[DFT-r2SCAN] Cu5ZnP (P4/mmm, No. 123): electric field gradient Vzz at Zn = -1.76 ×10²¹ V/m², η of the EFG at Zn = 0.00, absolute value of the nuclear quadrupole coupling constant of zinc = 5.18 MHz, highest Zn NQR frequency = 1.55 MHz, electric field gradient Vzz at P = 5.58 ×10²¹ V/m², η of the EFG at P = 0.00